Calculated properties

| Formula | Case | Functional | Result |
|---|---|---|---|
| TiN (100), bare | reaction SiMe3(NMe2) → C5H14NSi* + H* (by C-H scission, with the H going to the surface's N; SiMe3(NMe2) = (dimethylamino)trimethylsilane), 1.16 nm² cell | r2SCAN+rVV10 | bond distance of the new H-N bond in the final state 1.04 Å |
| β-Si₃N₄(0001) functionalized with Si-H (6.0 nm⁻²) and NH (6.0 nm⁻²) | reaction BuSH → SBu* + H* (by S-H scission, opening one of the surface's Si-N bonds; BuSH = butanethiol), 1.50 nm² cell | r2SCAN+rVV10 | bond distance of the new H-N bond in the final state 1.01 Å; bond distance of the new S-Si bond in the final state 2.19 Å |